[r2SCAN+rVV10] Au3Se2Br [Cmcm]: magnetic moment = 0.00 μB per atom
[r2SCAN meta-GGA] LiNaSiO3 [P2_1]: magnetic moment = 0.00 μB per atom
[HSE06 hybrid DFT] CdNaRbO2 [Pnma]: formation energy = -1.12 eV per atom
[r2SCAN+rVV10] NiI2O6 [P2_1]: density = 5.43 g/cm³, energy above competing phases = -65 meV/atom, cohesive energy = 3.35 eV/atom; vs measured: NiI2O6 (phase not stated): density = 5.07 g/cm³ (298 K)
[r2SCAN+rVV10] Cu4BaAs2 [R-3m]: density = 7.30 g/cm³, energy above competing phases = 47 meV/atom, cohesive energy = 3.96 eV/atom, states at Fermi level = 0.24 per eV per atom
[r2SCAN+U+rVV10] PdCoRb2Cl6 [P-3m1]: formation energy = -1.45 eV per atom
[r2SCAN+rVV10] Cr2MgS4 [Fd-3m], species: H2O: energy given off on taking up H2O = 0.87 eV per molecule, mass that the first step takes up as H2O = 14.0 %
[r2SCAN meta-GGA] RuSr3N3 [P6_3/m]: density = 4.87 g/cm³, energy above competing phases = -24 meV/atom, cohesive energy = 4.44 eV/atom, states at Fermi level = 0.18 per eV per atom
[r2SCAN with spin-orbit coupling, self-consistent] ZnMnCaSb2 [P-3m1]: self-consistent anisotropy constant K in r2SCAN = -0.28 MJ/m³, self-consistent anisotropy energy per magnetic atom in r2SCAN = -0.230 meV
[GGA-PBE] TiFeSi [P-62m]: magnetic moment = 0.12 μB per atom
[r2SCAN meta-GGA] BaLi2F4 [Ama2]: magnetic moment = 0.00 μB per atom
[r2SCAN meta-GGA] Rb2KCu3P2 [R-3m]: computed band gap = 1.58 eV
[r2SCAN+U] ZrNiF6 [Fm-3m]: shear modulus = 39 GPa, Young's modulus = 103 GPa
[r2SCAN+rVV10] CdPoO3 [Cc]: bulk modulus = 69 GPa
[GGA-PBEsol] Fe2TlS2 [I4/mmm]: formation energy = -0.49 eV per atom
[GGA-PBE] ZnRh2Ba [R-3m], compare: structure: volume in PBE = 19.60 Å³ per atom, formation energy in PBE = -0.279 eV per atom